[r2SCAN ΔSCF] monoclinic ZrO2 in P21/c, F on O's site next to a vacancy of Zr, charge -3, on the O site with 3 Zr at 2.05 to 2.16 Å, atom: Zr with 6 O at 2.06 to 2.25 Å and 1 F at 2.18 Å, 2.2 Å from the defect (remark: such values missed their lab check, which had only other elements): ΔBE(Zr 3d) vs. defect-free bulk = -0.34 eV, initial-state contribution to the Zr 3d core-level shift relative to the perfect crystal = -0.36 eV, ΔEB(Zr 3d) due to final-state effects (vs. the pristine host) = 0.02 eV